Formula, Symmetry, System, Functional, Remark, Result
bare Ru(0001) slab, -, "reaction PhNMe2 → C8H10N* + H* (by C-H scission; PhNMe2 = N,N-dimethylaniline), 1.01 nm² cell", optB88-vdW//r2SCAN+rVV10, r2SCAN+rVV10 missed its lab check on barriers, activation energy from the adsorbed state 0.82 eV; energy of the transition state with respect to the separated reactants -2.04 eV
gaseous CuCp(PF3), -, -, PBE0-D3(BJ), -, μ 0.09 D; HOMO energy level -6.45 eV; calculated E_LUMO − E_HOMO 5.69 eV; ZPE 247.6 kJ mol⁻¹; standard entropy S° at 298 K 403 J/(mol K); harmonic wavenumber of the most intense infrared absorption 905 cm-1
third transition state in the aqueous cleavage of the Si-Si bond of Si(OH)3-SiH3 (a cluster model of silicon) by water (helped by ethylenediamine), -, "3 further explicit waters, etchant at 1 mol/L, associative path; at this point: H transfer", B3LYP-D4/C-PCM, a structure keeps a stray imaginary mode, Si-Si bond distance (bond to the leaving group) 4.468 Å; magnitude of the imaginary wavenumber 38 cm-1
monoclinic InGaZnO4, "P2/m, #10", "Sb(Ga) defect, Ga and Zn ordered in rows, charge +1, spin 1/2, about Cs symmetry, nucleus: O with 1 Ga at 1.88 Å, 1 Sb at 2.02 Å and 1 Zn at 2.03 Å, 2.02 Å from the atom with the most spin, mean of 2 alike", HSE, this charge is never the stable one, "¹⁷O Fermi contact term -177 MHz; oxygen-17 anisotropic hyperfine constant b, defined by A∥ = a + 2b -22.2 MHz; eQV_zz/h at the ¹⁷O nucleus 5.36 MHz; EFG asymmetry parameter η 0.60; Voronoi atomic spin population ρ 0.148 electrons; s contribution to the site's PAW-sphere spin magnetisation 0.020 electrons"